[PBEsol on HSE06 geometries] HfO2 (space group Pca21), N on O's site next to Ta on Hf's site, charge +1, spin 1/2, on the O site with 3 Hf at a mean 2.10 Å, about C1 symmetry, nucleus: Hf with 6 O at 2.03 to 2.24 Å and 1 N at 2.25 Å, 2.25 Å from the atom with the most spin (remark: hardly checked against measurements for such a metal; the electron may be partly the host's own; the isotropic part lacks core polarization): ¹⁷⁷Hf isotropic hyperfine parameter a_iso = -12.3 MHz, ¹⁷⁷Hf anisotropic hyperfine parameter b (A∥ = a + 2b) = -0.43 MHz